We ran DFT (PBEsol) on Li2SrSe2 (space group P-3m1) and found that its electron effective mass is 0.62 m_e.
We ran DFT (r2SCAN) on Ti₂Ni₂GaBi (space group I4̄2d) and found that its electron effective mass is 0.81 m_e.
We ran DFT (PBEsol) on Sn3SiO8 (space group P3m1) and found that its electron effective mass is 0.36 m_e.
We ran DFT (PBEsol) on GaSiO3 (space group P-31m) and found that its electron effective mass is 0.39 m_e.
When LaTlInBiSe₄ (space group P2/m) is calculated with hybrid DFT (HSE06), the electron effective mass is 0.20 m_e.
When LiAgGa₂S₄ (space group I4̄) is calculated with AK13, the electron effective mass is 0.52 m_e.
We ran DFT (r2SCAN) on Na2HfI6 (space group R-3) (remark: doubtful) and found that its electron effective mass is 1.64 m_e.
When KRb₂Tl₃I₆ (space group C2/m) is calculated with DFT (PBEsol) (remark: doubtful: it relaxed to a cell whose proportions differ from the given one's by over 8%), the electron effective mass is 0.39 m_e.
We ran DFT (PBEsol) on Cs5AuBr4 (space group I4/mmm) and found that its electron effective mass is 0.48 m_e.
We ran DFT (LDA) on CaMnCl6 (space group C2) and found that its electron effective mass is 1.63 m_e.
We ran DFT (LDA) on InAlPSb (space group Cc) and found that its electron effective mass is 0.07 m_e.
When RaAg₂SnSe₄ (space group I222) is calculated with DFT (r2SCAN), the electron effective mass is 0.27 m_e.